## an SnS-type monolayer of PbGeS2 (Ge and S above, Pb and S below), relaxed from a polar start
r2SCAN+rVV10 results
remark: not checked against measurements; another form is lower than the polar one
distance from 5-fold coordinated lead to the nearest sulfur atom: 2.65 Å
longest Pb–S bond length (5-fold coordinated Pb): 3.13 Å
distance from 5-fold coordinated germanium to the nearest sulfur atom: 2.40 Å
longest Ge–S bond length (5-fold coordinated Ge): 3.40 Å

## otherwise H-covered Ge(001)-2×1, reaction SiH2Cl* + H* → SiH2* + HCl(g) (elimination from an adsorbed fragment; the group's Cl leaves with the other site's H) at the two atoms of one dimer (Ge-SiH2Cl and Ge-H), 2.56 nm² cell
rev-vdW-DF2//r2SCAN+rVV10 results
remark: not checked against measurements; a lower path may exist; the path's product lies well above the lowest
reverse barrier height with respect to the products in their adsorbed state: 0.23 eV

## initially bare Cu(110), then modified (added Cl: 8.4 per nm²), recoil ejection of Cl from the surface, kick along the outward normal to the Cl atom, which has 3 Cl-Cu bonds to the surface and lies 0.41 Å below the highest atom, 0.72 nm² cell at 0 K
r2SCAN molecular dynamics results
remark: this method missed its lab check on differences between elements' cohesive energies; from the kinematics of one elastic head-on hit from behind, so not a sputtering threshold
binary-collision lower limit on the He ion energy needed for the threshold recoil: 9.49 eV
binary-collision lower limit on the Ne ion energy needed for the threshold recoil: 3.74 eV
binary-collision lower limit on the Ar ion energy needed for the threshold recoil: 3.47 eV
binary-collision lower limit on the Kr ion energy needed for the threshold recoil: 4.14 eV
binary-collision lower limit on the Xe ion energy needed for the threshold recoil: 5.17 eV
lowest primary electron energy able to impart the threshold recoil: 53.1 keV

## amorphous In-Ga-Zn oxide (In:Ga:Zn = 2:3:1), O atom (bonded to 2 Ga and 1 Zn; 3.10 Å from the defect) at an O vacancy with one H 3.0 Å away (charge -1; as H on metal; the missing O was bonded to 2 Ga and 1 Zn; the metals nearest to the vacant site are Zn at 1.8 Å, In at 2.0 Å, In at 2.5 Å, Ga at 3.3 Å and Ga at 3.5 Å)
HSE06 on r2SCAN geometries results
remark: such values missed their lab check; a learned potential made the glass; metals trap two of the electrons, and in HSE06 such forms are almost never as stable as charge +1; includes a lasting rearrangement of the glass
¹⁷O quadrupole coupling C_Q (eQV_zz/h): 5.62 MHz

## a-InGaZnO (In:Ga:Zn = 1:2:1), O atom (bonded to 3 Ga; 1.70 Å from the defect) at interstitial H (charge -1; as a hydroxyl; nearest metals Zn at 2.5 Å, Zn at 2.5 Å, Ga at 2.6 Å, Ga at 2.6 Å and Ga at 2.9 Å)
HSE06 on r2SCAN geometries results
remark: such values missed their lab check; a learned potential made the glass; metals trap two of the electrons, and in HSE06 such forms are almost never as stable as charge +1; includes a lasting rearrangement of the glass
¹⁷O quadrupole coupling C_Q (eQV_zz/h): 4.85 MHz

## bare Si0.5Ge0.5(100), with buckled dimers (p(2×2)), surface Si atom (bonded to Si and 2 Ge, and to F of the adsorbate; 0.5 Å below the adsorbate-free surface's top heavy atom; one of 2 alike) beside reacted WF6 (split into F5W (on Ge and Si) and F (on Si)), coverage 0.82 per nm²
r2SCAN ΔSCF on r2SCAN+rVV10 geometries results
remark: its lab check passed, but had no case like this; one random arrangement of the alloy; other products may be lower; less sure, as electrons probably drifted into a level that the hole pulls down
Si 2p3/2 binding energy (referenced to the vacuum level of the adsorbate-free surface, calibrated to one measured line): 105.24 eV
ΔBE(Si 2p3/2) vs. the substrate peak: 1.03 eV
final-state (screening) contribution to the Si 2p3/2 binding energy shift from the substrate line: 0.35 eV

## clean InN(0001)-(2×2) surface with In adatoms, neutral B atom on In's site, 1.30 nm² simulation cell
r2SCAN+rVV10 results
remark: this method missed its lab check; its electronic state is in doubt
seg. energy (5th → 3rd atomic plane, negative if the 3rd is preferred): -0.24 eV

## orthorhombic Hf₀.₅Zr₀.₅O₂ capacitor with TiN(111) electrodes and an excess of 5.6 oxygen atoms per nm², O atom (bonded to 2 Hf at 1.99 to 2.21 Å and 2 Zr at 2.12 to 2.65 Å; 2.7 Å from the defect's centre; 4.0 Å into the orthorhombic Hf0.5Zr0.5O2 from the electrode's outer plane that the polarization points towards) at H on O's site (1.9 Å into the orthorhombic Hf0.5Zr0.5O2 from the electrode's outer plane that the polarization points towards) in a stack
r2SCAN ΔSCF results
remark: atoms' shifts narrowly missed their lab check; one small model of the interface; the oxide has a head-to-head domain wall; the shift's zero is unsure by a few tenths of an eV
O 1s core-level shift vs. the average line 3–5.5 Å from the metal in pristine orthorhombic Hf₀.₅Zr₀.₅O₂: -0.51 eV

## one Hf atom on free-standing monolayer 1T-TiS2 with two S vacancies, one in each face and as close as they can be, where it lands
r2SCAN+rVV10 results
remark: the spin state depends on the k-mesh
m_Hirshfeld(Hf): 0.07 μ_B
total spin moment M_tot: 3.12 μ_B

## hexagonal La₂O₃, Al_La center, charge +1, C1 but nearly Cs symmetry, local vibrational mode: the 3rd highest of 4, mostly of atoms other than the defect's Al
r²SCAN results
remark: its lab check passed, but had no case like this
harmonic wavenumber ν̃: 659 cm-1

## aqueous cleavage of the Si-O bond of SiF-O at a corner of the cube Si8O12, whose other corners bear H (a cluster model of SiO2) by acid hydrolysis with H3O⁺, extra explicit waters: 3, etchant: 1 M, mechanism: associative
ωB97M-V/C-PCM//B3LYP-D4 results
remark: this method missed its lab check; probably too high, as the hydronium must stay beside the bond
ΔG_RC relative to isolated reactants (T = 25 °C): 47.5 kJ mol⁻¹
activation free energy from the separated reactants to the first transition state (Si–O bond formation) at 25 °C: 110.2 kJ mol⁻¹
Gibbs energy of the addition intermediate at 25 °C measured from the isolated reactants: 108.5 kJ mol⁻¹
ΔG(separated reactants → TS2) for Si–O bond cleavage with 2 transfers of H at 25 °C: 109.3 kJ mol⁻¹
Gibbs energy ΔG of the post-reactive complex relative to the reactants at infinite separation (25 °C): 55.9 kJ mol⁻¹

## amorphous In-Zn oxide (In:Zn = 1:2), Zn atom (bonded to 4 O; 3.79 Å from the defect) at an O vacancy holding two H (charge +2; as one H on metal and a hydroxyl; the missing O was bonded to 2 In and 2 Zn; nearest metals In at 2.1 Å, Zn at 2.1 Å, Zn at 2.4 Å, In at 2.8 Å and Zn at 3.0 Å)
HSE06 on r2SCAN geometries results
remark: such values missed their lab check; a learned potential made the glass; the sign means little, as η is near 1
nuclear quadrupole coupling constant C_Q of ⁶⁷Zn: -16.8 MHz

## tungsten carbide (WC) (space group P6̄m2, hexagonal), unsupported 1.28-nm-thick nanosheet with (0001) faces, made, thickness 9 atomic layers, two W-terminated surfaces, plus an ordered top-side H adlayer, areal density 6.8 at./nm²
r²SCAN results
N(E_F) per atom of the conductor: 0.261 states/(eV atom)

## electron-attachment-induced CO loss from gas-phase Cr(C₂H₄)(CO)₅ giving Cr(C₂H₄)(CO)₄⁻
B2GP-PLYP-D3(BJ)//ωB97X-D3(BJ) results
remark: not checked against measurements; spin-contaminated
0 K thermochemical limit for the reaction: 0.42 eV

## Ge dangling bond back-bonded to three Ge atoms, plus added F, near the nitrided GeO₂/Ge(001) interface, distance from interface 2 into the Ge: 0.9 Å
HISS results
remark: one site in one model; a metastable level in HSE06; a lower structure may be missing; the defect moves or rebonds away from this site; the same calculation in HSE06 missed its lab check
trap energy E_T − E_V for the -1/-2 transition, referenced to the Ge valence band: 0.57 eV

## MoF₅ on Si-precovered (8.9 nm⁻²), Si-terminated Mo₃Si(110), periodic surface cell of 1.35 square nanometres
optB88-vdW//rev-vdW-DF2 results
remark: the same calculation in rev-vdW-DF2 missed its lab check on clean surfaces; an adsorbed state may be short-lived
adsorption energy relative to that on the clean surface (positive = destabilized): 0.93 eV

## 4H-SiC, Ge_Si–Hᵢ, Si k-site, spin moment 0 μB at q = +1, 1 μB at q = 0, not the ground-state structure at q = +1 but a metastable one
HSE06 + one-dimensional multiphonon theory results
remark: one charge is never the lowest (negative U); one vibration describes it poorly; such values missed their lab check badly, and real capture can be far faster
hole-capture cross section of the 0 charge state at 300 K, direct multiphonon process: 3.1e-16 cm²
hole-capture cross section of the 0 charge state at 150 K, direct multiphonon process: 4.2e-16 cm²
hole-capture cross section of the 0 charge state at 450 K, direct multiphonon process: 2.6e-16 cm²
hole capture coefficient C_p at 300 K by direct multiphonon capture, initial charge state 0: 2.8e-09 cm³/s
thermal activation energy of σ_p near 300 K, hole capture by the defect in charge state 0: -0.01 eV

## amorphous In-Zn-O with In:Zn = 2:1, O atom (of those within 4 Å) whose 1s level changes most at an O vacancy (charge 0)
LAK on r2SCAN geometries results
remark: such values missed their lab check; a learned potential made the glass; some sites may ionize in a larger cell; some sites aren't minima in HSE06; some sites include a lasting rearrangement of the glass
mean magnitude of the ¹⁷O quadrupolar coupling constant C_Q over 23 sites: 3.14 MHz
smallest absolute ¹⁷O NQCC (C_Q) of 23 oxygen sites: 1.04 MHz
unsigned ¹⁷O QCC (C_Q), max. over 23 sites: 5.24 MHz
1σ width of the distribution of oxygen-17 quadrupolar coupling (C_Q) magnitudes over 23 sites: 1.39 MHz
site-averaged ¹⁷O quadrupolar coupling magnitude abs(C_Q) over 7 sites bonded to 3 In: 4.72 MHz
¹⁷O NMR quadrupolar coupling magnitude abs(C_Q), averaged over the 6 sites with 3 O–In and 1 O–Zn bonds each: 2.23 MHz

## V at the hcp Ru Σ7 (213̄0)[0001] symmetric tilt GB, 0.61 nm² per solute atom
RPBE results
remark: only its sign in r2SCAN was checked against measurements; the host has moments that may be an artifact
Δ(2γ_int) per solute atom in the Rice-Wang model, solute at its most stable site on either fracture surface (negative = embrittling): -0.07 eV

## hydroxylated (101) face of α-cristobalite SiO₂ with 4.9 OH nm⁻² present as single silanols, band of the Hf-O stretch of O bonded to Hf and In (mixed with the motion of the slab's own bonds; one mode per cell) at the reacting site after the step Hf-O-H* + InMe3 → Hf-O-InMe2* + CH4 (earlier: HfCl4 binds at O-H and loses Cl as HCl, then H2O replaces the grafted group's Cl with OH, releasing HCl (three times)), slab model with a cell area of 1.6 nm²
PBEsol results
remark: not checked against measurements; noisy force constants; the product may have lower forms; less sure, as it couples to atoms that were held; rough, from few k-points
in-plane IR intensity per cell (x + y): 230 km/mol

## bixbyite In₂O₃ (space group Ia3̄, cubic), Mn_In center, C2-symmetric In site, charge +1, 3 unpaired electrons
HSE06 results
on-site spring constant k_min of manganese in the most compliant direction: 19.7 eV/Å²
Mn self-force constant in the principal direction of intermediate stiffness: 21.3 eV/Å²
on-site force constant of Mn along the stiffest direction: 23.0 eV/Å²

## bare Ga₂O₃(010) in its β phase, ordered monolayer of the amine C8H19N (R-NH2 → RNH2*, R = octyl)
optB88-vdW on rev-vdW-DF2 geometries results
remark: this kind of calculation missed its lab check; at one density or more, includes a rearrangement of the surface
energetically most favorable coverage on a per-molecule basis (out of 1.46, 2.91 and 4.37): 1.46 molecules/nm²

## gas-phase silylation Cu(iPr-amd) + SiHCl3 → Cu(SiCl3) + HiPr-amd, HiPr-amd: N,N'-diisopropylacetamidine, iPr-amd: N,N'-diisopropylacetamidinate
r2SCAN-D4//ωB97X-D3(BJ) results
remark: not checked against measurements; the saddle lies below the separated products
ΔH‡(298 K) relative to separated reactants on the singlet surface: -71.3 kJ mol⁻¹

## aluminum nitride (AlN), C_N–Si_Al, charge +1, spin 1/2, about Cs symmetry, nucleus: Al with 4 N at 1.88 to 1.93 Å, 4.81 Å from the atom with the most spin
DD-PBE0 on HSE06 geometries results
remark: the isotropic part lacks core polarization
a_iso(²⁷Al): 3.49 MHz
²⁷Al dipolar hyperfine coupling b (A_∥ = a_iso + 2b): 1.56 MHz

## adsorbate-free Mo(110), band of the rock of CH3 bonded to C (mixed with the twist of CH2 bonded to C and three Mo; the lower in wavenumber of 2 such; one mode per cell) at the reacting site before the step Et* → CH2=CH2* + H* (earlier: Et is adsorbed alone), slab model with a cell area of 1.1 nm²
rev-vdW-DF2 results
remark: such values missed their lab check in r2SCAN+rVV10
band position (harmonic approximation): 924 cm-1

## hydroxylated rutile SnO₂(110) at terminal and bridging OH coverages of 4.7 and 4.7 per nm², reaction O-GaEt2* + H2O → O-GaEt(OH)* + C2H6 (co-reactant's ligand exchange; following O-H* + GaEt3 → O-GaEt2* + C2H6; the grafted Ga is bonded to one O and one OH of the surface), 1.29 nm² simulation cell
HSE06-D3(BJ)//r2SCAN+rVV10 results
remark: not checked against measurements; sensitive to the slab's thickness
reactant adsorption energy (negative if bound): -0.73 eV
energy change on going from the separated reactants to the separated products: -1.18 eV
reaction energy from separated reactants to separated products, best site found: -1.31 eV
reaction energy from separated reactants to adsorbed products, before desorption: -1.42 eV
energy needed to release the adsorbed product into the gas phase: 0.24 eV

## P-for-Nb substitution in amorphous NbN, average over sites
r²SCAN results
remark: not checked against measurements; a learned potential made the glass; only 2 sites gave a value; sites were chosen for an easy hop of the host's atom
vacancy binding energy, E_b, with a neighbouring Nb vacancy (positive if attractive): -0.08 eV
vacancy-hop activation energy relative to Nb self-diffusion (migration barrier difference minus binding energy): -0.26 eV

## Mn at the coincidence interface of Mo(110) with Ti(0001), most stable interstitial site, one solute atom per 1.05 nm², matched at 15:14 surface cells, rotated by 0.4°, Ti strained by 1.4% and -0.6%
r²SCAN results
remark: not checked against measurements; an idealized interface, with no sites tried inside the Ti; the partner has distorted
ΔE_seg (bulk Mo substitutional reference, negative = exothermic segregation): -1.00 eV

## β2 phase of the otherwise clean InAs(001)-(2×4) surface, reaction PH3(g) + Cl* → PH2* + HCl(g) (exchange with a surface group; the molecule's H atom bonds to the surface group's Cl atom, and the rest of the molecule stays on the surface) at a surface In atom at the trench's edge, H on an adjacent As, 2.96 nm² surface cell
HSE06-D3(BJ)//r2SCAN+rVV10 results
remark: not checked against measurements
reactant adsorption energy (negative if bound): -0.97 eV
energy change on going from the separated reactants to the separated products: 1.02 eV
reaction energy from separated reactants to separated products, best site found: 0.58 eV
reaction energy from separated reactants to adsorbed products, before desorption: 0.37 eV
energy needed to release the adsorbed product into the gas phase: 0.65 eV

## polar orthorhombic HfO₂ (space group Pca2₁, orthorhombic), Y_Hf–Hᵢ, charge +1, C1 symmetry, atom: the defect's H, with 1 O and 2 Hf as neighbours
r²SCAN results
H...O separation to the closest acceptor toward which the O-H bond is directed: 1.98 Å
O···O distance to the nearest acceptor that the O–H bond points toward: 2.67 Å
O-H···O angle to the nearest acceptor that the O-H bond points toward: 125 °

## amorphous In-Ga-O with In:Ga = 3:1, O atom (of those within 4 Å) whose 1s level changes most at an O vacancy (charge 0)
LAK on r2SCAN geometries results
remark: such values missed their lab check; a learned potential made the glass; some sites may ionize in a larger cell; some sites aren't minima in HSE06; some sites include a lasting rearrangement of the glass
mean magnitude of the ¹⁷O quadrupolar coupling constant C_Q over 28 sites: 3.61 MHz
smallest absolute ¹⁷O NQCC (C_Q) of 28 oxygen sites: 1.16 MHz
unsigned ¹⁷O QCC (C_Q), max. over 28 sites: 6.42 MHz
1σ width of the distribution of oxygen-17 quadrupolar coupling (C_Q) magnitudes over 28 sites: 1.56 MHz
¹⁷O NMR quadrupolar coupling magnitude abs(C_Q), averaged over the 10 sites with 2 O–In and 1 O–Ga bonds each: 4.73 MHz
¹⁷O NMR quadrupolar coupling magnitude abs(C_Q), averaged over the 3 sites with 2 O–In and 2 O–Ga bonds each: 2.28 MHz

## C-type Sc₂O₃, Zr_Sc–V_Sc, charge -2, on the Sc site with 6 O at 2.12 Å and the Sc site with 6 O at 2.08 to 2.16 Å, atom: Zr with 6 O at 1.98 to 2.21 Å, part of the defect
r²SCAN results
ground-state Bader charge of Zr: 2.59 e